DFT results

We ran r2SCAN+rVV10 on a gold (100)/LaPd₃ (100) stack, fit 3 and found that its work per unit area to separate the interface into two free surfaces is 3.52 J/m2, its minimum distance across the interface d_min is 2.80 angstrom and its work function difference (Au minus LaPd₃) is 0.389 eV.